1. diamond cubic Si, technetium at an interstitial site, charge -1, spin 1, about Td symmetry, nucleus: Tc with 10 Si at 2.44 to 2.72 Å, part of the defect and with the most spin: DD-PBE0 on HSE06 geometries (remark: not checked against measurements; sensitive to the k-mesh) quadrupole coupling eQVzz/h of ⁹⁹Tc 0.00 MHz